{"compound": "monoclinic Cu2HgCa3O6", "space_group": "P2/m", "method": "PBE", "enthalpy of formation [eV/atom]": -1.61}
{"compound": "Cs4SnGeCl12", "space_group": "R-3m", "method": "PBEsol", "enthalpy of formation [eV/atom]": -1.56}
{"compound": "HfMo5CN5", "space_group": "P3m1", "method": "MACE-MPA-0 (machine-learned potential)", "enthalpy of formation [eV/atom]": -0.42}
{"compound": "tetragonal ordered In0.5Al0.5Sb", "space_group": "P-4m2", "method": "RPBE", "enthalpy of formation [eV/atom]": -0.16}
{"compound": "hexagonal ordered Hg0.5Mg0.5S", "space_group": "P6_3mc", "method": "LDA", "enthalpy of formation [eV/atom]": -0.90}
{"compound": "orthorhombic SnRbCsClI5", "space_group": "Imm2", "method": "LAK", "remark": "doubtful: it includes the strain energy of another functional's geometry", "enthalpy of formation [eV/atom]": -1.29}
{"compound": "trigonal FeCuSe2", "space_group": "P3m1", "method": "PET-OMat-S (machine-learned potential)", "enthalpy of formation [eV/atom]": -0.10}
{"compound": "tetragonal TaTiSr2O6", "space_group": "P4/mmm", "method": "r2SCAN", "remark": "doubtful: it includes the strain energy of another functional's geometry", "enthalpy of formation [eV/atom]": -3.34}
{"compound": "Pt2Pd2GeSi3", "space_group": "Pm", "method": "PBE", "enthalpy of formation [eV/atom]": -0.56}
{"compound": "MgLi2", "space_group": "Fd-3m", "method": "vdW-DF", "enthalpy of formation [eV/atom]": -0.01}
{"compound": "orthorhombic VSbO2Se2", "space_group": "Cmmm", "method": "PBE", "remark": "doubtful: it includes the strain energy of another functional's geometry", "enthalpy of formation [eV/atom]": -0.90}
{"compound": "rhombohedral ZrCaAs2", "space_group": "R-3m", "method": "MACE-MPA-0 (machine-learned potential)", "enthalpy of formation [eV/atom]": -1.18}
{"compound": "trigonal SnHfSe4", "space_group": "P-3m1", "method": "rev-vdW-DF2", "remark": "doubtful: it includes the strain energy of another functional's geometry", "enthalpy of formation [eV/atom]": -0.84}
{"compound": "AlInAs2", "space_group": "P3m1", "method": "PBE", "remark": "doubtful: it includes the strain energy of another functional's geometry", "enthalpy of formation [eV/atom]": -0.14}
{"compound": "rhombohedral Cu3Ba3SiGe2", "space_group": "R32", "method": "SevenNet-0 (machine-learned potential)", "enthalpy of formation [eV/atom]": -0.37}
{"compound": "tetragonal NbPb2InO6", "space_group": "P4/mmm", "method": "r2SCAN", "enthalpy of formation [eV/atom]": -1.97}
{"compound": "trigonal ordered Mg0.5Zn0.5O", "space_group": "P3m1", "method": "MACE-MPA-0 (machine-learned potential)", "enthalpy of formation [eV/atom]": -2.17}
{"compound": "Lu2TaPO8", "space_group": "Cm", "method": "PBEsol", "remark": "doubtful: it includes the strain energy of another functional's geometry", "enthalpy of formation [eV/atom]": -3.00}
{"compound": "tetragonal Ni3Co3FeMn", "space_group": "P4mm", "method": "PET-OMat-S (machine-learned potential)", "enthalpy of formation [eV/atom]": -0.03}
{"compound": "orthorhombic Cd3Pt3Ge2", "space_group": "Pmm2", "method": "PBE", "enthalpy of formation [eV/atom]": -0.10}
{"compound": "tetragonal Sc2O2Se", "space_group": "I-4m2", "method": "LDA", "enthalpy of formation [eV/atom]": -3.03}
{"compound": "Ge2BiSb3Se8", "space_group": "C222", "method": "PBE", "enthalpy of formation [eV/atom]": -0.18}
{"compound": "hexagonal Cd3B2Si3C2", "space_group": "P-6m2", "method": "AM05", "enthalpy of formation [eV/atom]": 0.74}
{"compound": "rhombohedral BiSb3Se6", "space_group": "R3m", "method": "PET-OMat-S+D3(BJ) (machine-learned potential)", "enthalpy of formation [eV/atom]": -0.31}